Calculated properties

DFT (PBEsol) gives an ultrathin sheet of antimony telluride a calculated energy band gap of 0.68 eV.

DFT (PBEsol) gives α-quartz beryllium fluoride (P3121) a static k value of 3.4.